DFT results

r²SCAN gives orthorhombic YPtGe (Pnma, orthorhombic) (r2SCAN structure, axes b < a < c) a ballistic conductance per unit area across the (111) plane of 0.479 ×10¹⁵ S/m². r²SCAN predicts that hexagonal LaPd2Al3 (P6/mmm, hexagonal) (r2SCAN structure) has a ballistic conductance per unit area across the (0001) plane of 0.462 ×10¹⁵ S/m², a ballistic conductance per unit area across the (10-10) plane of 0.650 ×10¹⁵ S/m², a ballistic conductance per unit area across the (11-20) plane of 0.663 ×10¹⁵ S/m² and a ballistic conductance per unit area across the (10-11) plane of 0.622 ×10¹⁵ S/m². RPBE predicts that orthorhombic LaPd (Cmcm, orthorhombic) (remark: not checked against measurements) has a ballistic conductance per unit area across the (111) plane of 0.624 ×10¹⁵ S/m² and a ⟨G/A⟩ in the ballistic limit, averaged over all plane normals of 0.580 ×10¹⁵ S/m². LAK gives orthorhombic Sc3OsC4 (Immm, orthorhombic) (r2SCAN structure, axes a < b < c) a ballistic conductance per unit area across the (001) plane of 0.155 ×10¹⁵ S/m², a ballistic conductance per unit area across the (100) plane of 0.293 ×10¹⁵ S/m², a ballistic conductance per unit area across the (010) plane of 0.651 ×10¹⁵ S/m², a ballistic conductance per unit area across the (110) plane of 0.454 ×10¹⁵ S/m², a ballistic conductance per unit area across the (101) plane of 0.287 ×10¹⁵ S/m² and a ballistic conductance per unit area across the (011) plane of 0.616 ×10¹⁵ S/m². r²SCAN predicts that MnP-type rhodium monosilicide (r2SCAN structure, axes b < a < c) has a ballistic conductance per unit area across the (111) plane of 0.325 ×10¹⁵ S/m². HSE gives orthorhombic Ni2GeP (Pbcm, orthorhombic) (r2SCAN structure, axes c < b < a) a ballistic conductance per unit area across the (111) plane of 0.700 ×10¹⁵ S/m². GGA-PBEsol gives orthorhombic K2SrIn7 (Cmcm, orthorhombic) (r2SCAN structure, axes a < b < c) a ballistic conductance per unit area across the (111) plane of 0.214 ×10¹⁵ S/m². HSE predicts that LaAuGe (P63mc) (r2SCAN structure) has a ballistic conductance per unit area across the (0001) plane of 0.0503 ×10¹⁵ S/m², a ballistic conductance per unit area across the (10-10) plane of 0.102 ×10¹⁵ S/m², a ballistic conductance per unit area across the (11-20) plane of 0.101 ×10¹⁵ S/m² and a ballistic conductance per unit area across the (10-11) plane of 0.0964 ×10¹⁵ S/m². HSE predicts that NbNiGe (Pnma) (r2SCAN structure, axes b < a < c) has a ballistic conductance per unit area across the (001) plane of 0.323 ×10¹⁵ S/m², a ballistic conductance per unit area across the (100) plane of 0.460 ×10¹⁵ S/m², a ballistic conductance per unit area across the (010) plane of 0.294 ×10¹⁵ S/m², a ballistic conductance per unit area across the (110) plane of 0.321 ×10¹⁵ S/m², a ballistic conductance per unit area across the (101) plane of 0.414 ×10¹⁵ S/m² and a ballistic conductance per unit area across the (011) plane of 0.312 ×10¹⁵ S/m². r²SCAN predicts that Ba5Pb3 (I4/mcm) (r2SCAN structure) (remark: the structure isn't fully relaxed; its Fermi surface is small, so slight doping could change this greatly) has a ballistic conductance per unit area across the (001) plane of 0.0262 ×10¹⁵ S/m², a ballistic conductance per unit area across the (100) plane of 0.0506 ×10¹⁵ S/m², a ballistic conductance per unit area across the (110) plane of 0.0524 ×10¹⁵ S/m², a ballistic conductance per unit area across the (101) plane of 0.0485 ×10¹⁵ S/m² and a ballistic conductance per unit area across the (111) plane of 0.0508 ×10¹⁵ S/m². LAK predicts that Ta3Ga2 (P4/mbm) (r2SCAN structure) has a ballistic conductance per unit area across the (001) plane of 0.555 ×10¹⁵ S/m², a ballistic conductance per unit area across the (100) plane of 0.327 ×10¹⁵ S/m², a ballistic conductance per unit area across the (110) plane of 0.308 ×10¹⁵ S/m², a ballistic conductance per unit area across the (101) plane of 0.505 ×10¹⁵ S/m² and a ballistic conductance per unit area across the (111) plane of 0.470 ×10¹⁵ S/m². LAK gives orthorhombic CaSn (Cmcm, orthorhombic) (r2SCAN structure, axes c < a < b) a ballistic conductance per unit area across the (001) plane of 0.274 ×10¹⁵ S/m², a ballistic conductance per unit area across the (100) plane of 0.230 ×10¹⁵ S/m², a ballistic conductance per unit area across the (010) plane of 0.180 ×10¹⁵ S/m², a ballistic conductance per unit area across the (110) plane of 0.233 ×10¹⁵ S/m², a ballistic conductance per unit area across the (101) plane of 0.265 ×10¹⁵ S/m² and a ballistic conductance per unit area across the (011) plane of 0.264 ×10¹⁵ S/m².